DFT results

| Crystal | Case | observed | Theory | Calculated band gap [eV] |
|---|---|---|---|---|
| tetragonal MgF2 | at the r2SCAN geometry | band gap 12.0 eV | DD-r²SCANH | 13.74 |